First-principles data

| formula | symmetry | functional | calculated band gap [eV] |
|---|---|---|---|
| tsumoite (BiTe) | - | HSE06 | 0.00 |
| KSn2As3O12 | R-3c, rhombohedral | r2SCAN | 3.00 |